Relaxed structures from a DFT study of these cases, among others:
- the reaction 1/2 S2(g) → S(surface) on initially bare Rh(111), after adsorbing 1.3 S per nm²
- the reaction S(g) → S(surface) on initially bare Rh(111), after adsorbing 1.3 S per nm²
- the reaction H2S(g) → S(surface) + H2(g) on initially bare Rh(111), after adsorbing 1.3 S per nm²
- the removal of one surface atom as Rh(g) on initially bare Rh(111), after adsorbing 1.3 S per nm²
- the removal of one surface atom as Rh(g) on bare Rh(111)
- the reaction 1/2 S2(g) → S(surface) on initially bare Rh(111), after adsorbing 4.0 S per nm²
- the reaction S(g) → S(surface) on initially bare Rh(111), after adsorbing 4.0 S per nm²
- the reaction H2S(g) → S(surface) + H2(g) on initially bare Rh(111), after adsorbing 4.0 S per nm²

They can include metastable forms and reference structures, such as a clean host or a free molecule. Learned potentials proposed many of the starting structures, and made any amorphous part.

The surface at one coverage (Rh60S, net moment 4.3 μB), relaxed in r2SCAN+rVV10 with the first 24 atoms held:
61
Lattice="9.2788 0 0 -4.6394 8.0357 0 0 0 28" pbc="T T F"
Rh 3.093 0 2
Rh 7.732 0 2
Rh 0.773 1.339 2
Rh 5.413 1.339 2
Rh -1.546 2.679 2
Rh 3.093 2.679 2
Rh 0.773 4.018 2
Rh 5.413 4.018 2
Rh -1.546 5.357 2
Rh 3.093 5.357 2
Rh -3.866 6.696 2
Rh 0.773 6.696 2
Rh 1.546 0 4.187
Rh 6.186 0 4.187
Rh -0.773 1.339 4.187
Rh 3.866 1.339 4.187
Rh 1.546 2.679 4.187
Rh 6.186 2.679 4.187
Rh -0.773 4.018 4.187
Rh 3.866 4.018 4.187
Rh -3.093 5.357 4.187
Rh 1.546 5.357 4.187
Rh -0.773 6.696 4.187
Rh 3.866 6.696 4.187
Rh 0.017 2.678 6.347
Rh -2.328 6.682 6.347
Rh 2.311 6.711 6.347
Rh 0 -0.001 6.367
Rh 2.32 1.334 6.371
Rh 6.963 1.342 6.371
Rh 4.639 2.678 6.376
Rh -2.316 4.015 6.371
Rh 2.32 4.022 6.371
Rh -0.001 5.357 6.367
Rh 4.635 5.359 6.371
Rh -0.005 8.033 6.371
Rh 3.094 0.002 8.546
Rh 0.773 1.342 8.546
Rh 7.731 2.678 8.546
Rh 0.773 4.014 8.546
Rh -1.55 5.358 8.545
Rh 3.093 5.355 8.546
Rh -3.863 6.694 8.545
Rh 0.776 6.698 8.546
Rh 3.09 8.034 8.546
Rh 5.411 1.342 8.553
Rh 3.096 2.678 8.553
Rh 5.411 4.014 8.553
Rh 1.546 0.004 10.691
Rh 8.504 1.338 10.691
Rh 1.501 2.68 10.696
Rh -0.775 4.021 10.691
Rh -3.069 5.398 10.697
Rh 1.546 5.355 10.691
Rh -0.77 6.698 10.691
Rh 3.87 6.697 10.691
Rh 1.57 7.997 10.696
Rh 3.846 1.305 10.781
Rh 6.226 2.68 10.781
Rh 3.847 4.053 10.781
S 4.639 2.679 12.366

The surface at one coverage (Rh60S3, net moment 4.2 μB), relaxed in r2SCAN+rVV10 with the first 24 atoms held:
63
Lattice="9.2788 0 0 -4.6394 8.0357 0 0 0 28" pbc="T T F"
Rh 3.093 0 2
Rh 7.732 0 2
Rh 0.773 1.339 2
Rh 5.413 1.339 2
Rh -1.546 2.679 2
Rh 3.093 2.679 2
Rh 0.773 4.018 2
Rh 5.413 4.018 2
Rh -1.546 5.357 2
Rh 3.093 5.357 2
Rh -3.866 6.696 2
Rh 0.773 6.696 2
Rh 1.546 0 4.187
Rh 6.186 0 4.187
Rh -0.773 1.339 4.187
Rh 3.866 1.339 4.187
Rh 1.546 2.679 4.187
Rh 6.186 2.679 4.187
Rh -0.773 4.018 4.187
Rh 3.866 4.018 4.187
Rh -3.093 5.357 4.187
Rh 1.546 5.357 4.187
Rh -0.773 6.696 4.187
Rh 3.866 6.696 4.187
Rh 9.277 -0.001 6.353
Rh 2.321 1.341 6.353
Rh 6.96 1.337 6.353
Rh 0 2.678 6.382
Rh 4.637 2.678 6.353
Rh -2.319 4.019 6.353
Rh 2.321 4.016 6.353
Rh -0.002 5.357 6.353
Rh 4.639 5.356 6.382
Rh -2.319 6.694 6.353
Rh 2.321 6.698 6.353
Rh 0 8.035 6.382
Rh 3.091 -0.001 8.548
Rh 7.732 -0.001 8.529
Rh 0.774 1.337 8.547
Rh 5.413 1.339 8.548
Rh 3.093 2.678 8.529
Rh 7.73 2.678 8.547
Rh 0.774 4.018 8.548
Rh 5.414 4.016 8.547
Rh -1.546 5.357 8.529
Rh 3.091 5.357 8.547
Rh -3.866 6.697 8.548
Rh 0.774 6.694 8.547
Rh 1.547 0 10.654
Rh 6.187 2.679 10.654
Rh 1.547 5.357 10.654
Rh 6.148 0 10.777
Rh 3.886 1.306 10.777
Rh -0.754 1.372 10.774
Rh 1.508 2.678 10.777
Rh -0.753 3.984 10.777
Rh 3.886 4.051 10.774
Rh 6.148 5.357 10.777
Rh -0.754 6.729 10.774
Rh 3.886 6.663 10.777
S 7.734 0.001 12.364
S 3.094 2.68 12.364
S -1.545 5.359 12.364

The surface at one coverage (Rh60S4, net moment 2.6 μB), relaxed in r2SCAN+rVV10 with the first 24 atoms held:
64
Lattice="9.2788 0 0 -4.6394 8.0357 0 0 0 28" pbc="T T F"
Rh 3.093 0 2
Rh 7.732 0 2
Rh 0.773 1.339 2
Rh 5.413 1.339 2
Rh -1.546 2.679 2
Rh 3.093 2.679 2
Rh 0.773 4.018 2
Rh 5.413 4.018 2
Rh -1.546 5.357 2
Rh 3.093 5.357 2
Rh -3.866 6.696 2
Rh 0.773 6.696 2
Rh 1.546 0 4.187
Rh 6.186 0 4.187
Rh -0.773 1.339 4.187
Rh 3.866 1.339 4.187
Rh 1.546 2.679 4.187
Rh 6.186 2.679 4.187
Rh -0.773 4.018 4.187
Rh 3.866 4.018 4.187
Rh -3.093 5.357 4.187
Rh 1.546 5.357 4.187
Rh -0.773 6.696 4.187
Rh 3.866 6.696 4.187
Rh 0 2.678 6.316
Rh 4.639 2.678 6.316
Rh -2.32 6.696 6.316
Rh 2.319 6.696 6.316
Rh 0 0 6.372
Rh 4.639 0 6.372
Rh 2.32 1.339 6.372
Rh 6.959 1.339 6.372
Rh -2.32 4.018 6.372
Rh 2.319 4.018 6.372
Rh 0 5.357 6.372
Rh 4.639 5.357 6.372
Rh 0.771 1.343 8.542
Rh 5.411 1.343 8.542
Rh -1.542 2.679 8.542
Rh 3.097 2.679 8.542
Rh 0.771 4.014 8.542
Rh 5.41 4.014 8.542
Rh -1.548 5.361 8.542
Rh 3.091 5.361 8.542
Rh -3.862 6.697 8.542
Rh 0.777 6.697 8.542
Rh -1.549 8.032 8.542
Rh 3.091 8.032 8.542
Rh 1.548 0 10.744
Rh 6.188 0 10.744
Rh -0.772 1.341 10.744
Rh 3.867 1.341 10.744
Rh 1.545 2.68 10.744
Rh 6.185 2.68 10.744
Rh -0.771 4.018 10.744
Rh 3.868 4.018 10.744
Rh -3.092 5.359 10.744
Rh 1.547 5.359 10.744
Rh -0.774 6.698 10.744
Rh 3.865 6.698 10.744
S 0 2.678 12.378
S 4.639 2.678 12.378
S -2.32 6.696 12.378
S 2.319 6.696 12.378

The surface at one coverage (Rh60S6, net moment 3.2 μB), relaxed in r2SCAN+rVV10 with the first 24 atoms held:
66
Lattice="9.2788 0 0 -4.6394 8.0357 0 0 0 28" pbc="T T F"
Rh 3.093 0 2
Rh 7.732 0 2
Rh 0.773 1.339 2
Rh 5.413 1.339 2
Rh -1.546 2.679 2
Rh 3.093 2.679 2
Rh 0.773 4.018 2
Rh 5.413 4.018 2
Rh -1.546 5.357 2
Rh 3.093 5.357 2
Rh -3.866 6.696 2
Rh 0.773 6.696 2
Rh 1.546 0 4.187
Rh 6.186 0 4.187
Rh -0.773 1.339 4.187
Rh 3.866 1.339 4.187
Rh 1.546 2.679 4.187
Rh 6.186 2.679 4.187
Rh -0.773 4.018 4.187
Rh 3.866 4.018 4.187
Rh -3.093 5.357 4.187
Rh 1.546 5.357 4.187
Rh -0.773 6.696 4.187
Rh 3.866 6.696 4.187
Rh 0.003 0.012 6.338
Rh 2.307 1.342 6.338
Rh 6.968 1.341 6.339
Rh -2.317 4.03 6.338
Rh 2.313 4.011 6.339
Rh -0.013 5.36 6.338
Rh 4.648 5.359 6.339
Rh -0.007 8.029 6.339
Rh -0.006 2.688 6.375
Rh 4.641 2.675 6.37
Rh -2.325 6.705 6.375
Rh 2.321 6.693 6.37
Rh 0.775 1.336 8.525
Rh 5.416 1.334 8.522
Rh 3.095 2.667 8.531
Rh 5.421 4.01 8.531
Rh -1.545 5.354 8.525
Rh 3.096 5.352 8.522
Rh 0.775 6.685 8.531
Rh 3.101 8.028 8.531
Rh 3.086 0.003 8.574
Rh -1.546 2.686 8.575
Rh 0.766 4.021 8.574
Rh -3.865 6.704 8.575
Rh 3.892 3.972 10.644
Rh 1.573 7.99 10.644
Rh -0.752 1.34 10.712
Rh 1.535 2.661 10.712
Rh -3.072 5.358 10.712
Rh -0.785 6.679 10.712
Rh 3.903 1.311 10.861
Rh 6.191 2.633 10.861
Rh 1.583 5.329 10.861
Rh 3.872 6.651 10.861
Rh -0.745 3.969 10.959
Rh -3.065 7.987 10.959
S 9.109 0.074 12.442
S 5.55 1.102 12.41
S 2.34 1.523 12.442
S 6.789 4.092 12.442
S 3.23 5.12 12.41
S 0.02 5.541 12.442

The surface at one coverage (Rh60S9, net moment 3.6 μB), relaxed in r2SCAN+rVV10 with the first 24 atoms held:
69
Lattice="9.2788 0 0 -4.6394 8.0357 0 0 0 28" pbc="T T F"
Rh 3.093 0 2
Rh 7.732 0 2
Rh 0.773 1.339 2
Rh 5.413 1.339 2
Rh -1.546 2.679 2
Rh 3.093 2.679 2
Rh 0.773 4.018 2
Rh 5.413 4.018 2
Rh -1.546 5.357 2
Rh 3.093 5.357 2
Rh -3.866 6.696 2
Rh 0.773 6.696 2
Rh 1.546 0 4.187
Rh 6.186 0 4.187
Rh -0.773 1.339 4.187
Rh 3.866 1.339 4.187
Rh 1.546 2.679 4.187
Rh 6.186 2.679 4.187
Rh -0.773 4.018 4.187
Rh 3.866 4.018 4.187
Rh -3.093 5.357 4.187
Rh 1.546 5.357 4.187
Rh -0.773 6.696 4.187
Rh 3.866 6.696 4.187
Rh 6.955 1.323 6.314
Rh 0.003 2.672 6.335
Rh 4.631 2.684 6.344
Rh 2.334 4.012 6.314
Rh 6.941 4.006 6.349
Rh 0.018 5.366 6.349
Rh 2.319 6.705 6.344
Rh 0.007 0.002 6.355
Rh 4.631 -0.001 6.37
Rh 2.313 1.333 6.355
Rh 4.643 5.363 6.37
Rh -2.322 6.699 6.354
Rh 7.729 0.002 8.531
Rh 7.659 2.626 8.511
Rh 3.092 2.683 8.53
Rh 0.855 4.054 8.511
Rh -1.526 5.322 8.532
Rh 3.111 0.02 8.633
Rh 0.777 1.334 8.603
Rh 5.404 1.346 8.554
Rh 5.373 3.999 8.574
Rh 3.091 5.367 8.554
Rh 0.809 6.721 8.573
Rh 5.386 6.691 8.633
S -0.639 3.785 10.101
S -2.246 6.568 10.21
Rh 6.111 0.056 10.707
Rh 3.874 1.431 10.737
Rh 3.854 4.11 10.708
Rh 3.782 6.734 10.737
Rh 8.435 1.432 10.8
Rh 1.5 2.786 10.8
Rh 6.106 2.768 11.179
Rh 1.506 5.472 11.179
Rh 1.425 0.208 11.394
Rh 5.993 5.473 12.187
Rh -0.778 6.922 12.188
Rh -0.747 3.974 12.371
S 4.755 3.71 12.708
S 1.368 7.113 12.708
S 3.071 0.93 12.759
S 7.502 1.986 12.777
S 1.489 3.871 12.777
S 4.617 7.177 12.76
S -1.63 5.501 13.749

The surface at one coverage (Rh60S12, net moment 3.4 μB), relaxed in r2SCAN+rVV10 with the first 24 atoms held:
72
Lattice="9.2788 0 0 -4.6394 8.0357 0 0 0 28" pbc="T T F"
Rh 3.093 0 2
Rh 7.732 0 2
Rh 0.773 1.339 2
Rh 5.413 1.339 2
Rh -1.546 2.679 2
Rh 3.093 2.679 2
Rh 0.773 4.018 2
Rh 5.413 4.018 2
Rh -1.546 5.357 2
Rh 3.093 5.357 2
Rh -3.866 6.696 2
Rh 0.773 6.696 2
Rh 1.546 0 4.187
Rh 6.186 0 4.187
Rh -0.773 1.339 4.187
Rh 3.866 1.339 4.187
Rh 1.546 2.679 4.187
Rh 6.186 2.679 4.187
Rh -0.773 4.018 4.187
Rh 3.866 4.018 4.187
Rh -3.093 5.357 4.187
Rh 1.546 5.357 4.187
Rh -0.773 6.696 4.187
Rh 3.866 6.696 4.187
Rh 2.332 1.339 6.345
Rh 6.95 1.335 6.348
Rh -0.002 2.671 6.324
Rh 4.637 2.68 6.348
Rh 2.332 4.017 6.333
Rh 0.004 5.368 6.335
Rh -2.317 6.703 6.34
Rh 0.006 8.031 6.348
Rh 4.638 8.023 6.329
Rh -2.314 4.03 6.367
Rh 4.637 5.352 6.359
Rh 2.32 6.689 6.366
Rh 0.803 1.346 8.521
Rh 3.051 2.694 8.532
Rh 0.773 4.009 8.484
Rh 0.776 6.725 8.549
Rh 5.415 6.673 8.496
Rh 3.087 0.021 8.567
Rh 5.397 1.326 8.571
Rh 7.74 2.655 8.563
Rh 5.418 4.037 8.607
Rh 3.081 5.333 8.618
Rh -1.553 5.377 8.594
Rh 3.044 7.989 8.596
S -0.618 1.133 10.204
S 5.71 2.665 10.356
S -0.413 4.487 10.358
S -2.498 7.955 10.634
S 3.601 5.628 10.749
Rh 3.764 1.628 10.926
Rh 1.963 3.963 10.869
Rh -0.631 6.672 10.876
Rh 5.855 5.875 11.047
Rh 2.013 7.13 11.115
Rh -1.521 2.743 11.607
Rh 4.193 4.102 12.464
S 0.676 3.005 12.609
S 7.1 0.665 12.735
Rh 1.815 0.945 12.744
S 6.522 4.408 12.803
Rh 4.13 7.135 12.917
Rh 4.923 0.104 13.039
Rh 1.012 5.43 12.995
S 3.765 2.003 13.207
Rh -1.884 6.441 13.306
S 3.052 5.39 13.94
S -3.535 7.599 14.38
S -0.075 6.553 14.591
